Q: What does HSE06-D3(BJ)//r2SCAN+rVV10 give for the reaction Si-H* + MoOCl4 → Si-Cl* + MoHOCl3 on Si(100)-(2×1), with one NH2 and one H on each dimer, and every NH2 on the same side of the row (1.18 nm² cell) (remark: not checked against measurements; its electronic state is in doubt)?
A: The ΔE, separated reactants → adsorbed products is -1.05 eV and the E_des of the gaseous product is 0.51 eV.

Task: estimate the transition-state theory on rev-vdW-DF2//r2SCAN+rVV10 result for tricarbonyl(trimethylenemethane)ruthenium adsorbed on a full inhibitor layer of phenylphosphonic acid (bound by PhPO3H2 → PC6H6O3* + ½ H2; 4.5 per nm²), less one molecule per cell, on bare TiN(100) (1.78 nm² cell, gas at 10 Pa) (remark: not checked against measurements; with estimated vibrations).
Answer: log10 of the equilibrium fractional coverage by the intact molecule at 250 °C, ignoring reactions -9.9

Task: estimate the transition-state theory on optB88-vdW//r2SCAN+rVV10 result for the reaction MoCl5 → MoCl4* + Cl* at a full inhibitor layer of butanethiol (bound by BuSH → C4H9S* + ½ H2; 5.3 per nm²) on tungsten (110) surface with an ordered (2×1) oxygen adlayer in three-fold hollows at half-monolayer coverage (in-plane cell area 1.70 nm², pressure of the gas 10 Pa) (remark: not checked against measurements; a higher saddle may lie on the way; an inhibitor lifts off the surface, over an unknown barrier; an unconfirmed saddle; each molecule is taken to wait as the bound ion; includes a rearrangement of the surface; the adsorbed precursor is ionized, so this holds only at about one per cell; the inhibitors move aside, over an unknown barrier; with estimated vibrations).
Answer: decadic logarithm of the rate coefficient in s⁻¹ for reaction out of the adsorbed state at 400 °C -5.0

Task: estimate the rev-vdW-DF2//r2SCAN+rVV10 result for the reaction MoO2Cl2 → MoO2Cl* + Cl* at a full inhibitor layer of acetylacetone (enol) (bound by Hacac + OH* → C5H7O2* + H2O; 3.3 per nm²), less one molecule per cell, on amorphous HfO2 with 6.7 OH per nm² (1.19 nm² cell) (remark: not checked against measurements; one patch of a glass that a learned potential made; the inhibitors move aside, over an unknown barrier; the top may be a constrained point on the way into the layer; the top of the way in, as none of the reaction's own was located).
Answer: apparent activation energy relative to the separated reactants 0.00 eV and TS energy on the inhibited surface relative to that on the uninhibited surface, each at its best site 1.35 eV

Task: estimate the transition-state theory on r2SCAN+rVV10 result for MoCl5 adsorbed on molybdenum (110) surface with an ordered (2×1) oxygen adlayer in three-fold hollows at half-monolayer coverage (in-plane cell area 1.12 nm², pressure of the gas 10 Pa) (remark: not checked against measurements; includes a rearrangement of the surface; the adsorbed molecule has a nearly broken bond).
Answer: log10 of the equilibrium fractional coverage by the intact molecule at 250 °C, ignoring reactions 0.0

Q: What does HSE06-D3(BJ)//r2SCAN+rVV10 give for the reaction C6H6N* + H2 → aniline + H* at a full inhibitor layer of aniline (bound by aniline → C6H6N* + H*; 1.4 per nm²) on dried amorphous SiO2, with strained, exposed Si and 1.4 free OH per nm² (1.45 nm² cell) (remark: r2SCAN+rVV10 missed its lab check on layers' densities and losses; one patch of a glass that a learned potential made; the slab has a lower form)?
A: The ΔE, separated reactants → adsorbed products is 0.50 eV, the reaction energy from the separated reactants to the separated products is 1.15 eV, the overall energy change from isolated reactants to isolated products (with annealing of the surface) is 0.94 eV and the E_des of the gaseous product is 0.65 eV.

Q: What does transition-state theory on optB88-vdW//r2SCAN+rVV10 give for the reaction RuO4 → RuO3* + O* at a full inhibitor layer of butanethiol (bound by BuSH → C4H9S* + ½ H2; 6.1 per nm²) on pristine Cu(111) (in-plane cell area 1.48 nm², pressure of the gas 10 Pa) (remark: not checked against measurements; from a constrained structure, not a true saddle; the adsorbed precursor is ionized, so this holds only at about one per cell; the inhibitors move aside, over an unknown barrier; the top may be a constrained point on the way into the layer; the top of the way in, as none of the reaction's own was located; with estimated vibrations)?
A: The decadic logarithm of the rate coefficient in s⁻¹ for reaction out of the adsorbed state at 250 °C is -1.7.

Q: What does transition-state theory on r2SCAN+rVV10 give for the reaction [C3H4F3S]* + Ru(EtCp)2 → EtCp* + [C3H4F3S]Ru(EtCp) (Ru(EtCp)2 = bis(ethylcyclopentadienyl)ruthenium) at a full inhibitor layer of CF3C2H4SH (bound by CF3C2H4SH → C3H4SF3* + ½ H2; 5.7 per nm²), less one molecule per cell, on pristine Ru(0001) (in-plane cell area 1.57 nm², pressure of the gas 10 Pa) (remark: not checked against measurements; an inhibitor lifts off the surface, over an unknown barrier; from a constrained structure, not a true saddle; includes a rearrangement of the surface; the reference layer relaxed to a lower form; the top may be a constrained point on the way into the layer; with estimated vibrations)?
A: The log10 of the prefactor of the reaction from the adsorbed state in s⁻¹ at 250 °C is 12.8 and the decadic logarithm of the rate coefficient in s⁻¹ for reaction out of the adsorbed state at 250 °C is -25.2.

Task: estimate the optB88-vdW//r2SCAN+rVV10 result for the reaction [C2H3O2]* + MoCl5 → Cl* + [C2H3O2]MoCl4* at a full inhibitor layer of acetic acid (bound by AcOH + OH* → C2H3O2* + H2O; 4.1 per nm²) on amorphous MoO3 with 4.1 OH/nm² (model of the native oxide on Mo) (lateral cell area: 1.46 nm²) (remark: not checked against measurements; a structure isn't fully relaxed; from a constrained structure, not a true saddle; one patch of a glass that a learned potential made; the reference layer relaxed to a lower form).
Answer: apparent activation energy relative to the separated reactants 0.05 eV and activation barrier from the adsorbed state 1.25 eV

Task: estimate the rev-vdW-DF2//r2SCAN+rVV10 result for HfCl4 adsorbed on a full inhibitor layer of (dimethylamino)trimethylsilane (bound by SiMe3(NMe2) + H* → SiC3H9* + C2H7N; 2.3 per nm²), less one molecule per cell, on hydroxylated rutile SnO2(110) (4.7 terminal and 4.7 bridging OH per nm²) (lateral cell area: 1.29 nm²) (remark: not checked against measurements; sensitive to the slab's thickness).
Answer: non-dissociative adsorption energy (negative if bound) -1.37 eV

Task: estimate the transition-state theory on r2SCAN+rVV10 result for the reaction O-H* + MoCl5 → O-MoCl4* + HCl at a full inhibitor layer of FC6H4NH2 (bound by FC6H4NH2 + OH* → C6H5NF* + H2O; 3.6 per nm²) on amorphous Al2O3 surface with an OH density of 7.2 nm⁻² (in-plane cell area 1.11 nm², pressure of the gas 10 Pa) (remark: not checked against measurements; from a constrained structure, not a true saddle; one patch of a glass that a learned potential made; the adsorbed precursor is ionized, so this holds only at about one per cell; the slab has a lower form; with estimated vibrations).
Answer: log10 of net reaction events per site per second at 250 °C, disregarding competing reactions -11.0, log10 of net reaction events per site per second at 400 °C, disregarding competing reactions -9.1 and log10 of net reaction events per site per second at 550 °C, disregarding competing reactions -7.8